Calculated properties

In-Ga-Zn oxide (amorphous, 3:1:2 metal atomic ratio), In atom (bonded to 6 O at 2.10 to 2.25 Å), defect-free, quenched sample 1 by LAK on r²SCAN geometries (remark: such values missed their lab check, which had only other elements; a learned potential made the glass; the sign means little, as η is near 1) => quadrupole coupling constant C_Q of ¹¹⁵In 145 MHz
α-MoO3 (010), clean surface, etch step ClF3(g) → ClF2 (on 1 O) + F (on 1 Mo) (ClF3 breaking its Cl-F bond), 1.29 nm² cell by transition-state theory on HSE06-D3(BJ)//r²SCAN+rVV10 (remark: not checked against measurements; the slab may be too thin) => log10 of the rate in s⁻¹ at which a free site reacts over the barrier with the gas at 1 Torr, 25 °C -8.8, log10 of the rate in s⁻¹ at which a free site reacts over the barrier with the gas at 1 Torr, 250 °C -4.9, log10 of the rate in s⁻¹ at which a free site reacts over the barrier with the gas at 1 Torr, 600 °C -2.6, common logarithm of the elementary-step rate constant in s⁻¹ at 25 °C, referenced to the adsorbed state -0.6, common logarithm of the elementary-step rate constant in s⁻¹ at 250 °C, referenced to the adsorbed state 4.5
gaseous TiCl(OEt), name: chloro(ethoxo)titanium by binary-encounter-Bethe (BEB) theory on Hartree-Fock orbitals with an ωB97M-V threshold (remark: not checked against measurements; Hartree-Fock's electronic state may differ from DFT's) => maximum total electron ionization cross section σ_max 13.5 Å², peak position of the electron-impact ionization cross section 78 eV
aqueous oxidation of the Si-Si bond of Si(BH3⁻)(SiH3)(OH)-SiH3 (a cluster model of silicon with boron) by peracetic acid, 3 further explicit waters, etchant at 1 mol/L, one-step oxidation by LC-ωPBE-D3(BJ)/SMD//B3LYP-D4 (remark: this method missed its lab check) => largest free energy barrier at 25 °C measured from the reactants or any preceding minimum 131.3 kJ mol⁻¹, log10 k (Eyring, per bond, k in s⁻¹, 25 °C, 1 M etchant) -10.2
the aqueous cleavage of the Si-Si bond of Si(SiH3)(OH)F-SiH3 (a cluster model of silicon) by OH⁻, 3 further explicit waters, etchant at 1 mol/L, associative path by ωB97M-V/C-PCM//B3LYP-D4 (remark: this method missed its lab check; the change with temperature is unreliable) => log10 k (Eyring, per bond, k in s⁻¹, 80 °C, 1 M etchant) 7.1
bare W(110) versus amorphous SiO2 with 4.1 OH per nm², initial uptake of HfCl4 after the inhibitor trichloro(propyl)silane (100 Pa; a full layer wherever it stays), precursor at 10 Pa by transition-state theory on r²SCAN+rVV10 (no better than guessing on published processes) (remark: this method missed its lab check on sticking probabilities; first steps on ideal surfaces, not a film's selectivity; one patch of a glass that a learned potential made; the slab has a lower form; this approach missed its lab check on selectivity; uptake on W(110) is rough) => log10 of the ratio of the uptake rate on W(110) to that on SiO2 at 150 °C 0.0, log10 of the ratio of the uptake rate on W(110) to that on SiO2 at 250 °C 0.0
1,4-di-tert-butyl-1,4-diazabutadiene adsorbed on α-cristobalite SiO2(101) with 4.9 single silanols per nm², coverage 0.61 per nm², intact by RPBE-D3//r²SCAN+rVV10 (remark: the same calculation in r2SCAN+rVV10 missed its lab check) => adsorption energy, negative when adsorption is favourable -1.05 eV
Sc5Rh2In4 (#55), r2SCAN structure, axes c < a < b by r²SCAN + spin-orbit coupling => ballistic conductance per unit area across the (001) plane 0.410 ×10¹⁵ S/m², ballistic conductance per unit area across the (100) plane 0.239 ×10¹⁵ S/m², ballistic conductance per unit area across the (010) plane 0.228 ×10¹⁵ S/m², ballistic conductance per unit area across the (110) plane 0.240 ×10¹⁵ S/m², ballistic conductance per unit area across the (101) plane 0.410 ×10¹⁵ S/m², ballistic conductance per unit area across the (011) plane 0.411 ×10¹⁵ S/m²
gas-phase reaction Zr(O)H2⁻ → ZrH2⁻ + O by ωB97M-V//ωB97X-D3(BJ) (remark: not checked against measurements) => D(0 K) 8.46 eV
adsorbate-free Co(0001), etch step XeF2(g) → F (on 3 Co) + XeF (on 2 Co) (XeF2 breaking its Xe-F bond), 0.84 nm² cell by r²SCAN+rVV10 (remark: not checked against measurements; no saddle was found) => barrier height measured from the initial state of the reaction path 0.00 eV
scandium- and antimony-doped TiO2 anatase (1 Sc and 1 Sb in place of titanium in 8 formula units), lowest arrangement found, stress-free, space group Cm, the ideal anatase cell's axes a ≤ b by GGA-PBEsol (remark: the same calculation in r2SCAN+rVV10 missed its lab check; the cell is polar, so this may be a frozen ferroelectric's response) => soft-mode frequency along the a axis 21 cm^-1, polar soft-mode frequency ωSM along b 51 cm^-1, soft-mode frequency along the c axis 316 cm^-1, soft-mode fraction of the ionic dielectric constant along a 0.93, ratio of the soft-mode dielectric strength to the ionic permittivity along b 0.35, relative weight of the soft mode in the phonon part of the permittivity (E ∥ c) 0.20
uncharged 180° domain wall in an SnS-type monolayer of GeS, started on a row with an upper metal, two walls per 6 cells by LDA (remark: not checked against measurements; the wall may be at a saddle, and functionals differ widely) => domain wall formation energy (< 0 when stripe domains are lower in energy) 54.09 meV/Å, maximum polar displacement between domain walls normalized to the single-domain value 0.81
bare copper(110), inhibitor layer of butanethiol (bound by BuSH → C4H9S* + ½ H2), 1.08 nm² cell by RPBE//r²SCAN+rVV10 (remark: r2SCAN+rVV10 missed its lab check on layers' densities and losses) => number of molecules per unit area at saturation (until sites run out or further molecules gain over 1.4 eV less than the first) 4.6 molecules per nm²
gas-phase dissociative ionization e⁻ + n-C3F7OCF=CF2 → n-C3F7⁺ + CF2CFO + 2 e⁻, parent molecule: perfluoro(propyl vinyl ether) by ωB97M-V//ωB97X-D3(BJ) => minimum energy thermochemically required for the reaction at 0 K 11.21 eV
gaseous RhHF2⁺, cation of: difluorohydridorhodium by ωB97M-V//ωB97X-D3(BJ) => ground-state multiplicity 4
monoclinic HfO2(001) on amorphous SiO2, Si atom (bonded to 4 O at 1.59 to 1.66 Å; 1.5 Å from the defect's centre; 1.0 Å into the amorphous SiO2 from the interface) at an O vacancy (charge +2; 0.2 Å into the monoclinic HfO2 from the interface) in a stack by HSE06 ΔSCF (remark: atoms' shifts narrowly missed their lab check; one small model of the interface; includes a wider rearrangement of the stack; atoms move off their sites; the defect has rebonded away from its first site; not converged with the cell's size; the frozen core made Si's shifts 12% too large in test molecules) => change in the same atom's Si 2p binding energy on introducing the defect 0.52 eV
baddeleyite-type TiO2 with 2 Hf for Ti in 8 formula units, one quasi-random cell, stress-free by GGA-PBEsol (remark: not checked against measurements; these methods wrongly put other TiO2 phases below rutile; the baddeleyite-type cell's phonons weren't tested) => relative phase energy E − E(rutile) -18.6 meV per formula unit
amorphous Ga-Zn-O with Ga:Zn = 2:1, O atom (bonded to 1 Ga and 3 Zn; 3.45 Å from the defect) at an O vacancy holding one H (charge -1; as H on metal; the missing O was bonded to 2 Ga and 2 Zn; nearest metals Ga at 1.1 Å, Ga at 1.7 Å, Zn at 2.5 Å, Ga at 3.2 Å and Zn at 3.4 Å) by r²SCAN (remark: not checked against measurements; a learned potential made the glass; metals trap two of the electrons, and in HSE06 such forms are almost never as stable as charge +1; includes a lasting rearrangement of the glass; without the cell's charged background, about 0.2 eV higher per unit of positive charge; with the core hole its sign may differ) => O 1s binding energy shift in the initial-state approximation, relative to the O mean in the pristine film -0.40 eV, initial-state O 1s core-level shift (CLS) from the same atom's binding energy in the pristine structure 0.33 eV
β-Si3N4(0001) covered with NH2 (6.0 nm⁻²) and NH (6.0 nm⁻²), band of the rock of CH3 bonded to Si (mixed with the antisymmetric Si-C stretch of CH3 bonded to Si; the 4th highest in wavenumber of 4 such; one mode per cell) at the reacting site after the step N-H* + SiMe3(NMe2) → N-SiMe2(NMe2)* + CH4, 1.5 nm² cell by GGA-PBEsol (remark: such values missed their lab check in r2SCAN+rVV10; the product may have lower forms) => harmonic frequency 652 cm^-1
gaseous MoCp(OMe)⁻, doublet, anion of: (cyclopentadienyl)(methoxo)molybdenum by ωB97X-D3(BJ) => ZPVE 3.359 eV
gaseous GeF4(OH2), name: aquatetrafluorogermanium by ωB97M-V//ωB97X-D3(BJ) => proportion of Ge 4s character in the extra electron's orbital at the fragmented anion geometry 39 %, proportion of F 2p character in the extra electron's orbital at the fragmented anion geometry 35 %, proportion of Ge 4p character in the extra electron's orbital at the fragmented anion geometry 19 %, proportion of the fragmented anion's extra-electron orbital not accounted for by shells occupied in the isolated atoms 6 %, ⟨r²⟩^(1/2) of the extra electron's orbital in the dissociated anion 1.7 angstrom
reduced-density amorphous InGaZnO4 (ρ = 5.24 g cm⁻³), Ga atom (bonded to 4 O; 3.81 Å from the defect) at an O vacancy holding one H (charge -1; as H on metal; the missing O was bonded to 1 In, 1 Ga and 1 Zn; nearest metals Zn at 1.5 Å, Ga at 1.9 Å, In at 2.2 Å, Zn at 2.7 Å and In at 3.1 Å) by HSE06 on r²SCAN geometries (remark: such values missed their lab check; a learned potential made the glass; metals trap two of the electrons, and in HSE06 such forms are almost never as stable as charge +1) => ⁷¹Ga quadrupole coupling constant (C_Q) 16.0 MHz
gaseous ZnMe, name: methylzinc by ωB97M-V//ωB97X-D3(BJ) => zinc 4s content of the orbital containing the added electron in the relaxed negative ion 50 %, carbon 2p content of the orbital containing the added electron in the relaxed negative ion 24 %, carbon 2s content of the orbital containing the added electron in the relaxed negative ion 7 %, added-electron orbital character not attributable to occupied free-atom shells (geometry-optimized anion) 18 %, rms radius of the anion orbital holding the extra electron after geometry relaxation 2.4 angstrom
TiBr4 adsorbed on the clean W(110) surface, coverage 0.88 per nm², intact by r²SCAN+rVV10 (remark: this method missed its lab check; partly dissociated, with a bond stretched by over 18%; at best metastable, as a reacted form is lower in r2SCAN+rVV10) => adsorption energy, negative when adsorption is favourable -4.37 eV
capacitor at V = 0 (film: wurtzite Al0.67Sc0.33N (0001), both electrodes: TiN (111) with Ti termination), 8 cation planes thick, ordered alloy with zigzag chains of the rarer cation, at -2% biaxial strain, rock-salt TiN strained to fit the film, abrupt single-domain model, at the interface that the polarization points toward by r²SCAN+rVV10 (remark: not checked against measurements; the electrode is strained by up to 7.5%) => height of the first electrode layer above the film's outermost cations 2.63 angstrom, corrugation of the electrode plane nearest the film 0.21 angstrom, net Bader charge on the half of the electrode adjacent to the interface -0.73 e/nm², average net Bader charge of the outermost N in the film -2.23 e, maximum height of the film's N atoms above its outermost cation plane -0.56 angstrom
the gas-phase dissociative ionization e⁻ + PMe2(SMe) → PMe2⁺ + SMe + 2 e⁻ by PBE0-D3(BJ)//ωB97X-D3(BJ) (remark: not checked against measurements) => minimum energy thermochemically required for the reaction at 0 K 10.78 eV
Ti(HCl)(NH2)Cl2 adsorbed on the N/Ti-terminated TiN(100) surface by optB88-vdW//rev-vdW-DF2 (remark: the same calculation in rev-vdW-DF2 missed its lab check) => formation energy relative to Ti(s), HCl(g), NH3(g) and H2(g) -6.20 eV
second transition state in the aqueous cleavage of the Si-H bond of Si(OH)F2-H by HF2⁻, 3 further explicit waters, etchant at 1 mol/L, associative path; at this point: Si-F forms and H transfer by B3LYP-D4/C-PCM => Si-H bond distance (bond to the leaving group) 1.483 angstrom, imaginary frequency magnitude 224 cm^-1, incipient Si–F bond length 2.240 angstrom, angle θ between the incipient bond and the bond to the leaving group (LG) 78 deg
N on O's site in amorphous In2O3, at an O site originally bonded to In at 2.10 Å, In at 2.18 Å, In at 2.21 Å, In at 2.22 Å by HSE06 (remark: a learned potential made the glass; not checked against measurements, and a related check on crystals missed; one site in one model) => reaction energy for filling the oxygen vacancy with ½N2 (charge state +2 → -1, Fermi level at the CBM, negative if favorable) 2.56 eV
gas-phase dissociation ZnMe2(thf)⁺ → ZnMe2⁺ + THF, thf: tetrahydrofuran by ωB97M-V//ωB97X-D3(BJ) (remark: not checked against measurements) => D(0 K) 1.61 eV
monoclinic HfO2, complex formed by a fluorine interstitial defect and a hydrogen interstitial defect, charge +1, C1 symmetry, local vibrational mode: the 2nd highest of 3, a bend or wag of H across its bond to O by r²SCAN => harmonic vibrational frequency 915 cm^-1, harmonic vibrational frequency with ¹⁸O substituted for ¹⁶O at an O site 0.97 Å from the defect H atom 911 cm^-1
ion-pair production in the gas phase (e + Ru(CO)2(N2) → N2⁺ + Ru(CO)2⁻ + e) by B2GP-PLYP-D3(BJ)//ωB97X-D3(BJ) (remark: not checked against measurements) => minimum energy thermochemically required for the reaction at 0 K 15.12 eV